monoclinic copper germanium sulphide / r2SCAN+rVV10 / electron DOS mass 0.14 m₀ / lightest principal electron mass 0.13 m₀ / heaviest principal electron mass 0.19 m₀ / interband spacing to the next-higher band at the electron band edge 0.67 eV / valence-band DOS effective mass 1.47 m₀ / m_h* along the lightest direction 0.28 m₀
ScNbIr2Bi2 (I-42d, no. 122) / r2SCAN+rVV10 / electron DOS mass 0.93 m₀ / lightest principal electron mass 0.39 m₀ / heaviest principal electron mass 1.38 m₀ / interband spacing to the next-higher band at the electron band edge 0.19 eV / valence-band DOS effective mass 3.14 m₀ / m_h* along the lightest direction 0.95 m₀
manganese(III) bromide (R3, no. 146) / r2SCAN+rVV10 / electron DOS mass 3.12 m₀ / lightest principal electron mass 1.28 m₀ / heaviest principal electron mass 2.36 m₀ / interband spacing to the next-higher band at the electron band edge 0.29 eV / valence-band DOS effective mass 12.33 m₀ / m_h* along the lightest direction 5.60 m₀
TlLaSe2 (R-3m, no. 166) / r2SCAN+rVV10 / electron DOS mass 3.19 m₀ / lightest principal electron mass 1.03 m₀ / heaviest principal electron mass 2.16 m₀ / interband spacing to the next-higher band at the electron band edge 0.39 eV / valence-band DOS effective mass 0.37 m₀ / m_h* along the lightest direction 0.26 m₀